Simulation summary

Formula; Case; Functional; Ionization potential [eV]
InS; sheet, on the lattice of InSe; HSE06 hybrid DFT; 6.64
ordered W0.5Mo0.5SSe; freestanding sheet; HSE06@PBE; 5.62